First-principles data

crystal, case, functional, remark, work function of the bare surface [eV]
bare (0001)-oriented ruthenium surface, "ordered monolayer of the thiol C6H6S (R-SH → RS* + ½ H2, R = phenyl), 3.97 molecules per nm², 2 per cell", optB88-vdW on rev-vdW-DF2 geometries, not checked against measurements; noisy by about 0.05 eV, 5.33
bare (111)-oriented copper surface, "ordered monolayer of the thiol C12H10S (R-SH → RS* + ½ H2, R = biphenyl-4-yl), 3.64 molecules per nm², 1 per cell", optB88-vdW on rev-vdW-DF2 geometries, not checked against measurements; noisy by about 0.05 eV, 5.08